DFT (r2SCAN) predicts that ScIn2S4Br in C2/m (remark: without LO-TO splitting) has an ω_max(Γ) of 318 1/cm.
hybrid DFT (HSE06) gives Ti6InBi in P-6m2 (remark: without LO-TO splitting) an ω_max(Γ) of 275 1/cm.
PET-OMAD-S (machine-learned potential) gives La4Ag3Zn in P4/mmm (remark: without LO-TO splitting) an ω_max(Γ) of 122 1/cm.
vdW-DF2 predicts that As2SSe2 in C2/m (remark: without LO-TO splitting) has an ω_max(Γ) of 302 1/cm.
MACE-MPA-0 (machine-learned potential) predicts that MnAl in P4/mmm (at 15 GPa) (remark: doubtful: the cells may differ in a second way, such as a distortion that only some of them made, so their differences needn't come from the stated change; without LO-TO splitting) has an ω_max(Γ) of 338 1/cm.
DFT-PBEsol gives Rh3In4 in R-3m (remark: without LO-TO splitting) an ω_max(Γ) of 195 1/cm.
hybrid DFT (HSE06) gives RbMgBi in P4/nmm (under biaxial strain of -1.5% in the (110) plane) (remark: without LO-TO splitting) an ω_max(Γ) of 248 1/cm.
MACE-MPA-0 (machine-learned potential) gives VWRhAu in Pmmm (remark: without LO-TO splitting) an ω_max(Γ) of 203 1/cm.